First-principles data

Crystal	Symmetry	Case	Theory	Remark	Result	experimental value
Zr2Te4O11Cl2	No. 2	-	r2SCAN	-	r2SCAN electronic dielectric constant 4.39	-
Na2LiBiO4	No. 10	-	PBEsol	-	electron Fröhlich coupling constant α 1.78; Fröhlich polaron binding energy for electrons 94.5 meV; Fröhlich coupling constant for holes 6.63; high-frequency relative permittivity used in polaron modelling 4.06; static relative permittivity ε_s entering the polaron model 15.5; average LO phonon energy 52 meV	-
KBi2ScO6	No. 146	-	HSE06	-	theoretical VBM–CBM gap 3.02 eV	-
Ba2N (dibarium nitride)	No. 166	-	PBEsol with the coupling to phonons	-	linear specific heat coefficient 9.90 mJ/(mol K²)	-
PdS (palladium monosulfide)	No. 131	-	r2SCAN	-	magnetic moment per atom 0.00 μB per atom	-
Tl2Pd5Se6	No. 166	-	r2SCAN	-	volume per atom 22.4 Å³ per atom	-
2H-molybdenum sulfoselenide	No. 186	-	r2SCAN+rVV10	-	energy above the lowest-energy combination of other phases 6 meV per atom	-
Sc3AlO	Pm-3m	-	r2SCAN	-	ΔH_f -1.56 eV per atom	-
Heusler Co2MnSi	No. 225	-	phonons alone in PBEsol, with the spins held in order, at 300 K	-	electron-phonon resistivity ρ_e-ph at T = 300 K 10.57 μΩ-cm; phonon-limited electron mean free path at 300 K 12.8 nm	resistivity = 21.7 μΩ cm (full-Heusler, 300 K, given as conductivity)
MoSe2 (molybdenum(IV) selenide)	No. 187	temperature: 300, bands: hse06, doping: 19	Boltzmann transport at a constant relaxation time (r2SCAN's bands fitted to HSE06's, with spin-orbit coupling)	-	thermoelectric power from the band structure alone for 10¹⁹ electrons/cm³ at 300 K -353 uV/K; electron inertial (conductivity) effective mass at 300 K for n = 10¹⁹ cm⁻³ 0.56 m0; Fermi surface complexity factor at an electron concentration of 10¹⁹ cm⁻³ and 300 K 4.6; maximum n-type power factor at 300 K (τ = 10 fs) 17.2 μW/(cm K²); peak thermoelectric power factor (PF) for electrons along the most favorable axis at 300 K with a constant relaxation time of 10 fs 20.0 μW/(cm K²); best-to-worst-axis S²σ ratio at 300 K, at the electron concentration that maximises the best-axis S²σ 1.3	-
LiSrP	No. 194	-	r2SCAN+rVV10	without LO-TO splitting	highest phonon wavenumber at q = 0 (without LO–TO splitting) 415 cm^-1	-
LiSbO3 (lithium metaantimonate)	No. 161	-	HSE06	-	theoretical smallest direct gap 3.98 eV; density ρ 5.77 g/cm³; energy above the lowest-energy combination of other phases 27 meV per atom	-